Calculated properties

Calculations on the Ca-In-Bi compound Ca2InBi3 in C2/c with r²SCAN+rVV10 yield a ħω_p (intraband, unscreened) of 3.60 eV, a minimum unscreened plasma energy over polarizations of 2.41 eV, a ħω of the lowest plasmon of 12.84 eV, a −ε′/ε″ (633 nm) of 0.50, an absorptance averaged over the solar spectrum in the opaque limit of 37 % and a visible light transmission (VLT) through a 10 nm film of 31 %.